Simulation summary

| Crystal | Symmetry | System | Theory | Remark | Result |
|---|---|---|---|---|---|
| amorphous In2O3 | - | O atom (bonded to 4 In; 2.97 Å from the defect) at interstitial H (charge -1; as a hydroxyl; nearest metals In at 2.5 Å, In at 2.6 Å, In at 2.7 Å, In at 2.9 Å and In at 3.0 Å) | r²SCAN | such values missed their lab check; a learned potential made the glass; it may ionize in a larger cell; metals trap two of the electrons, and in HSE06 such forms are almost never as stable as charge +1 | oxygen-17 quadrupolar coupling C_Q -1.32 MHz; EFG asymmetry parameter η 0.72 |
| fluorinated monoclinic HfO2(-111) surface at a F coverage of 18.3 nm⁻² | - | etch step HBr(g) → Br (on 1 Hf) + H (on 1 O), with the surface's Hf-F and Hf-F formed, and O-Hf and Hf-F parted (HBr splitting its H-Br bond, starting over Hf and O), 1.31 nm² surface cell | rev-vdW-DF2//r2SCAN+rVV10 | not checked against measurements; a higher saddle may lie on the way; the saddle covers only a later part of the step; the saddle covers only part of the step; the surface is metastable, as it has a lower form | reverse activation barrier, Ea,rev -0.01 eV |
| amorphous In-Ga-Zn oxide (In:Ga:Zn = 1:4:1) | - | O atom (neighbours Ga at 1.81 Å (which has 4 O), Ga at 1.92 Å (5 O), Ga at 1.97 Å (5 O)), defect-free, quenched sample 8, 1 eV broadening, energy scale calibrated to ZnO's measured peak | r2SCAN with a full core hole | not checked against measurements; a learned potential made the glass | oxygen K-edge photoabsorption cross section at peak 1 of 2 1.64 Mb; O K-edge absorption cross section at the 2nd of 2 peaks 0.57 Mb |
| bilayer of a-HfO2 on top of a-In2O3 | - | added S atom (bonded to 1 O at 1.64 Å, 1 In at 2.69 Å and 2 Hf at 2.71 to 2.74 Å; 2.6 Å into the amorphous HfO2 from the interface) at an O vacancy with added S (charge +2; 2.6 Å into the amorphous HfO2 from the interface) in a stack | HSE06 ΔSCF | atoms' shifts narrowly missed their lab check; one small model of the interface; includes a wider rearrangement of the stack | S 2p3/2 core-level binding energy referenced to the a-In2O3 VBM (calibrated against one experimental line) 161.01 eV |
| SiH3SiHSiH3* on CoSi2(111) (Si-terminated) with 5.4 Co per nm² pre-adsorbed | - | surface cell area 1.12 nm² | RPBE//rev-vdW-DF2 | the same calculation in rev-vdW-DF2 missed its lab check on clean surfaces; an adsorbed state may be short-lived | formation energy relative to SiH4(g) and H2(g) -2.22 eV |
| hydroxylated rutile SnO2(110) with 4.7 terminal and 4.7 bridging OH per nm² | - | N atom (in H3N2; bonded to H and N, and to Sn of the surface; accepting 2 H bonds from O) of the adsorbed product of the step OH* + N2H4 → NHNH2* + H2O, surface coverage 0.78 nm⁻² | r2SCAN ΔSCF on r2SCAN+rVV10 geometries | its lab check passed, but had no case like this; the product may have lower forms | N 1s core ionization energy (relative to the vacuum level of the surface with no adsorbate, calibrated using one experimental peak) 404.08 eV |
| zircon (ZrSiO4) | - | Va_O-Va_Zr, defect charge of 0 | r²SCAN | such values missed their lab check | initial-state ΔBE(O 1s) vs. defect-free crystal (single atom at r = 3.5 Å from defect center) 0.55 eV; initial-state ΔBE(O 1s) vs. defect-free crystal (single atom at r = 5.2 Å from defect center) 1.09 eV |
| amorphous Ta2O5 with 4.7 OH groups/nm² | - | surface Ta atom (bonded to 6 O; 3.8 Å below the adsorbate-free surface's top heavy atom) beside intact adsorbed HfCl4, surface coverage 0.79 nm⁻² | HSE06 ΔSCF on r2SCAN+rVV10 geometries | its lab check passed, but had no case like this; one small patch, and a learned potential made the glass; the surface is metastable, as it has a lower form; its calibration, in a metal, may not carry over; less sure for a transition metal in a compound | Ta 4f7/2 core ionization energy (relative to the vacuum level of the surface with no adsorbate, calibrated using one experimental peak) 31.06 eV |
| HfO2 (polar orthorhombic, No. 29) doped with Sc and Mo on 12.5% and 6.25% of the cation sites respectively | - | zero stress, one Hf26Sc4Mo2O64 SQS supercell, best unconstrained minimum-energy path found for switching 32 f.u. | r2SCAN+rVV10 | the saddle is unconfirmed | V/N_cation at the transition state 33.33 Å^3; calculated band gap Eg (at the transition state) 2.49 eV |
| C | Fd-3m | Ir on C's site, charge 0, spin 1/2, about C3v symmetry, nucleus: Ir with 12 C at 1.84 to 2.58 Å, part of the defect and with the most spin | DD-PBE0 on HSE06 geometries | transition-metal guests' couplings missed their lab check; much of the isotropic part may be the PAW potential's error; the PAW potential made test molecules' isotropic parts too large; the orbital term is left out, and may be large; the isotropic part lacks core polarization | A_iso(¹⁹³Ir) 5.84 MHz |
| Re | P63/mmc | free-standing 1.34 nm thick (0001) film, 6 atomic layers, 300 K, current along [11-20], by projection on atomic spheres | r²SCAN | - | layer-resolved ballistic conductance fraction (layer 1 from the top) 19.9 %; layer-resolved ballistic conductance fraction (layer 2 from the top) 14.1 %; layer-resolved ballistic conductance fraction (layer 3 from the top) 16.0 % |
| niobium trialuminide | I4/mmm | He at a vacancy trap on the Al sublattice, most stable of the nonequivalent Al vacancy sites | r²SCAN | not checked against measurements | base-10 logarithm of the number of vacancies per host atom needed to bind half of the helium atoms at 100 °C -33.7; base-10 logarithm of the number of vacancies per host atom needed to bind half of the helium atoms at 400 °C -19.1; base-10 logarithm of the number of vacancies per host atom needed to bind half of the helium atoms at 800 °C -12.3 |